DFT results

O2_i molecule in a-In-Ga-Zn-O at an In:Ga:Zn atomic ratio of 1:3:2 by HSE06 hybrid DFT (remark: a learned potential made the glass; not checked against measurements; it may sooner change its charge at most sites; a lower hop is often missed; one hop doesn't show how mobile it is; the sites that gave a value needn't be typical) => SD of the minimum one-step O2 hopping barrier across sites bordering voids (charge state 0) 1.25 eV
O2_i molecule in a-In-Ga-Zn-O at an In:Ga:Zn atomic ratio of 2:1:2 by r2SCAN meta-GGA (remark: a learned potential made the glass; not checked against measurements; it may sooner change its charge at most sites; a lower hop is often missed; one hop doesn't show how mobile it is; the sites that gave a value needn't be typical) => SD of the minimum one-step O2 hopping barrier across sites bordering voids (charge state 0) 0.55 eV